Calculated properties

Crystal & Space group & Case & Method & Result \\
\hline
Nb3CN2 & Immm & - & PBE & density of states N(E) averaged over approximately EF ± 0.2 eV 0.409 states/eV per atom \\
SbSI & Pnma & Te incorporated on the I sublattice (TeI), substituted fraction x = 1/8 & PBE+D3(BJ) & total magnetization of the cell 0.998 μ_B; maximum local spin moment 0.337 μ_B \\
CoPt2NiSi4 & Pm & - & PET-OMat-S (machine-learned potential) & average volume per atom 13.7 Å³ per atom \\
AgCuIn2S4 & I-4 & (100) surface, 8.4 Å film & PBE+D3(BJ) & calculated bandgap 0.78 eV \\